ordered Sr0.4Ca0.6GaSi (#187) by r2SCAN+rVV10, from the Fermi surface → average plasma frequency ω_p 3.45 eV
BaW3P3 (#176) by r2SCAN, from the Fermi surface → average plasma frequency ω_p 1.88 eV
Y2GeN2 (#129) by r2SCAN+rVV10, from the Fermi surface → average plasma frequency ω_p 5.90 eV
LaPd2Ga3 (P6/mmm) by r2SCAN+rVV10, from the Fermi surface → average plasma frequency ω_p 5.60 eV
La2Pd6B (#123) by r2SCAN, from the Fermi surface → average plasma frequency ω_p 3.33 eV
Y3Pa2Ir3 (#193) by r2SCAN, from the Fermi surface → average plasma frequency ω_p 2.01 eV
HfNbCS2 (#156) by r2SCAN, from the Fermi surface → average plasma frequency ω_p 3.85 eV
NaTi2O3 (#164) by r2SCAN, from the Fermi surface → average plasma frequency ω_p 2.39 eV
LiBaGe2 (#62) by r2SCAN, from the Fermi surface → average plasma frequency ω_p 2.29 eV
Cs2PdSn6 (#189) by r2SCAN+rVV10, from the Fermi surface → average plasma frequency ω_p 2.93 eV
ordered Ta1.5Nb0.5CS2 (#156) by r2SCAN, from the Fermi surface → average plasma frequency ω_p 4.00 eV
Th2Pd2Se (I4/mmm) by PBE, from the Fermi surface → average plasma frequency ω_p 3.51 eV
Pd2Te2I (#164) by r2SCAN+rVV10, from the Fermi surface → average plasma frequency ω_p 4.32 eV
Zr3Mo3SiP2 (#189) by r2SCAN, from the Fermi surface → average plasma frequency ω_p 2.53 eV
Li2IrPt (#187) by r2SCAN, from the Fermi surface → average plasma frequency ω_p 6.95 eV
BaSi2 (R-3m) by r2SCAN+rVV10, from the Fermi surface → average plasma frequency ω_p 2.85 eV